Simulation summary

Calculations on an O atom (bonded to 2 In and 1 Ga; 2.24 Å from the defect) at an O vacancy (charge +2; the missing O was bonded to 1 In and 2 Ga; nearest metals In at 2.2 Å, Ga at 2.4 Å, Ga at 2.8 Å, In at 2.9 Å and In at 3.4 Å) in amorphous indium gallium oxide with an atomic In:Ga ratio of 1:1 with LAK on r2SCAN geometries (remark: such values missed their lab check; a learned potential made the glass; includes a lasting rearrangement of the glass) yield a C_Q (e²qQ/h) of ¹⁷O of 4.13 MHz.
With LAK on r2SCAN geometries, we obtain for an O atom (bonded to 1 In and 2 Ga; 3.08 Å from the defect) at an O vacancy (charge +2; the missing O was bonded to 3 Ga; nearest metals Ga at 2.3 Å, Ga at 2.3 Å, Ga at 2.9 Å, Zn at 3.0 Å and Ga at 3.0 Å) in a-In–Ga–Zn–O with cation ratio In:Ga:Zn = 1:4:1 (remark: such values missed their lab check; a learned potential made the glass; includes a lasting rearrangement of the glass) a C_Q (e²qQ/h) of ¹⁷O of 5.48 MHz.
Calculations on an O atom (bonded to 2 Ga and 1 Zn at 1.84 to 2.02 Å) in amorphous gallium zinc oxide with an atomic Ga:Zn ratio of 2:1 (defect-free, quenched sample 7) with LAK on r2SCAN geometries (remark: such values missed their lab check; a learned potential made the glass) yield a C_Q (e²qQ/h) of ¹⁷O of 5.86 MHz.
With r2SCAN meta-GGA, we obtain for an O atom (bonded to 3 Ga; 2.49 Å from the defect) at interstitial H (charge -1; as a hydroxyl; nearest metals Ga at 2.3 Å, Ga at 2.5 Å, Ga at 2.7 Å, Ga at 2.8 Å and Ga at 3.0 Å) in non-crystalline Ga₂O₃ (remark: such values missed their lab check; a learned potential made the glass; metals trap two of the electrons; includes a lasting rearrangement of the glass) a C_Q (e²qQ/h) of ¹⁷O of 4.18 MHz and a quadrupolar asymmetry of 0.55.